Computed values

Q: What does AM05 give for a sheet of In2Sb2S3Te2Se (on the lattice of Bi2Sb2S3Te2Se)?
A: The hole mass (harmonic mean over directions) is 0.294 m_e.

Q: What does PBEsol give for Pb2ZrTiO6 (P4mm)?
A: The lowest optical phonon at the zone centre (negative if imaginary) is -25.09 cm⁻¹.

Task: estimate the PBEsol result for CoNiAl2 (P4/mmm) (+1% isotropic strain within the (001) plane).
Answer: strain normal to the (001) plane -1.334 %

In the lab, unstrained Ba2YNbO6 (Fm-3m) shows a static permittivity of 33 (at 1 MHz).
Task: estimate the PBE result for Ba2YNbO6 (Fm-3m) (uniaxial strain ∥ [111]: +0.75%).
Answer: static dielectric constant 83.5

Q: What does GFN1-xTB (tight binding) give for In2AlGaN4 (P3m1) (+0.8% uniaxial strain along [11-20])?
A: The energy relative to the unstrained cell is 0.295 meV/atom and the uniaxial stress, positive in tension is 0.787 GPa.

Q: What does PBE+U give for Li2La2Mn3O10 (I4/mmm)?
A: The lattice constant a is 3.820 Å and the lattice constant c is 26.02 Å.

Q: What does PBEsol give for Nb2WCrN4 (Amm2)?
A: The density of states within about 0.2 eV of the Fermi level is 0.385 states/eV per atom, the spin polarisation near the Fermi level is 52.38 % and the largest spin moment on one atom is 1.410 μB.

Q: What does r2SCAN give for NbW2Mo3 (Cmm2) (+1.5% isotropic strain within the (010) plane)?
A: The longest distance from Mo to its first shell of neighbours is 3.241 Å and the strain normal to the (010) plane is -1.309 %.